reaction Ru(CO)* → Ru* + CO* on Ru(0001) precovered with 9.8 CO per nm², 1.02 nm² cell by harmonic transition-state theory on rev-vdW-DF2 (remark: this method missed its lab check on clean surfaces' barriers; an adsorbed state may be short-lived; only an estimate, as no saddle converged; may be too fast, as any rise to the separated fragments isn't counted) => log10 k_fwd (s⁻¹) at 200 °C 11.7, log10 k_fwd (s⁻¹) at 300 °C 11.9, log10 k_fwd (s⁻¹) at 400 °C 12.1
dissociation of adsorbed Mo(cyclo[C(CHCH3)CHCHCHCHCH]) into Mo* and cyclo[C(CHCH3)CHCHCHCHCH]* on Mo(110) by harmonic transition-state theory on rev-vdW-DF2 (remark: this method missed its lab check on barriers; close to its periodic image, so may depend on the cell's size) => log10 k_fwd (s⁻¹) at 200 °C 7.0, log10 k_fwd (s⁻¹) at 300 °C 8.1, log10 k_fwd (s⁻¹) at 400 °C 8.9, log10 of the reverse rate constant in s⁻¹ at 300 °C, per site at unit coverages 6.5
the reaction cyclo[C(CH3)N(CH3)SiHN(CH3)]* → cyclo[C(CH3)N(CH3)SiN(CH3)]* + H* on Ir(111) by harmonic transition-state theory on optB88-vdW//rev-vdW-DF2 (remark: the same calculation in rev-vdW-DF2 missed its lab check on barriers) => log10 k_fwd (s⁻¹) at 200 °C 1.6, log10 k_fwd (s⁻¹) at 300 °C 3.6, log10 k_fwd (s⁻¹) at 400 °C 5.1, log10 of the reverse rate constant in s⁻¹ at 300 °C, per site at unit coverages 5.4
bond scission in MoOCl4* giving MoOCl3* + Cl* on Si-terminated tetragonal MoSi2(112) after adsorption of an additional 16.9 Si atoms nm⁻², 1.24 nm² cell by harmonic transition-state theory on rev-vdW-DF2 (remark: this method missed its lab check on clean surfaces' barriers; the surface itself rearranges; the layer rearranges into a lower form than its reference; the layer has a lower arrangement that the search missed; the saddle has no imaginary mode on a rigid slab; counts from the reactant's rearranged layer; the saddle is mainly another motion than the bond's breaking; may be too fast, as any rise to the separated fragments isn't counted) => log10 k_fwd (s⁻¹) at 200 °C 9.4, log10 k_fwd (s⁻¹) at 300 °C 10.0, log10 k_fwd (s⁻¹) at 400 °C 10.4
reaction Rh(chd)* + O* → Rh(cyclo[CH2CHCHCHCHCH])* + OH* on Rh(211), chd: 1,3-cyclohexadiene by harmonic transition-state theory on rev-vdW-DF2 (remark: this method missed its lab check on barriers) => log10 of the forward rate constant in site⁻¹ s⁻¹ at 200 °C and unit coverages 0.6, log10 of the forward rate constant in site⁻¹ s⁻¹ at 300 °C and unit coverages 2.9, log10 of the forward rate constant in site⁻¹ s⁻¹ at 400 °C and unit coverages 4.5, log10 of the reverse rate constant in s⁻¹ at 300 °C, per site at unit coverages -1.7
the reaction cyclo[CH(SiH)CHCHCHCH]* → (Cp)* + SiH* on Si-terminated C49-TiSi2(021) (axes a < c < b) by harmonic transition-state theory on optB88-vdW//rev-vdW-DF2 (remark: the same calculation in rev-vdW-DF2 missed its lab check on barriers) => log10 k_fwd (s⁻¹) at 200 °C 8.1, log10 k_fwd (s⁻¹) at 300 °C 9.2, log10 k_fwd (s⁻¹) at 400 °C 10.0, log10 of the reverse rate constant in s⁻¹ at 300 °C, per site at unit coverages 8.3
reaction BC* → B* + C* on Al/Rh-terminated RhAl(110) by harmonic transition-state theory on rev-vdW-DF2 (remark: this method missed its lab check on barriers) => log10 k_fwd (s⁻¹) at 200 °C -2.1, log10 k_fwd (s⁻¹) at 300 °C 0.6, log10 k_fwd (s⁻¹) at 400 °C 2.5, log10 of the reverse rate constant in s⁻¹ at 300 °C, per site at unit coverages 6.6